Simulation summary

compound	symmetry	case	functional	calculated band gap [eV]	expt.
scandium orthoaluminate	R3m	-	GW (G₀W₀@PBE)	6.21	-
MoZr2TiSi8	Amm2	[100], [001] shear strain component = +2.4%	GGA-PBEsol	0.00	-
Sc2CaSnO6	R3	-	LDA	3.26	-
tungstia	Pm-3m	-	GW (G₀W₀@PBE)	1.00	WO3 (P21/c): band gap = 2.6 eV (bulk)
Ta2N2PI	Pc	-	GGA-PBE	0.00	-
LiCuClBr	P3m1	-	GW (G₀W₀@PBE)	2.60	-
Zr4Co7Ge6	Im-3m	+1.6% (001) biaxial strain	PW91	0.00	-
TaNbMoP3	P3m1	+2% (0001) biaxial strain	GGA-PBE	0.00	-
TiGeO4	Cmmm	-	GW (G₀W₀@PBEsol)	2.89	-
Hf2ZrGeSi2N8	C2	+2% [010] uniaxial strain	HSE06@PBE	3.01	-
PdNiGe2	P2_1/m	in the unit cell of PdNiSi2	LDA	0.00	-
CaZn3O4	R3m	-	revTPSS	0.97	-